Simulation summary

| Crystal | Case | Method | Remark | Thermodynamic charge-state transition energy (+5/-1) measured from the valence band top of amorphous InGaZn4O7 [eV] | Trap level (+5/-1) below E_C of a-InGaZn4O7 [eV] | Thermodynamic charge-state transition energy (+5/-1) measured from the valence band top of amorphous HfO2 [eV] | Trap level (+5/-1) below E_C of a-HfO2 [eV] |
|---|---|---|---|---|---|---|---|
| N on O's site near the interface of amorphous HfO2 on amorphous InGaZn4O7 | 1.9 Å into the amorphous InGaZn4O7 from interface 2, at a site bonded to 1 Ga + 1 In + 2 Zn | HSE06 | one site in one model; the glass itself may hold the carrier; a nearby site is lower; a lower state of another sort isn't counted; includes a wider rearrangement of the stack; not converged with the cell's size; this method missed its lab check | 1.84 | 0.63 | 1.86 | 3.69 |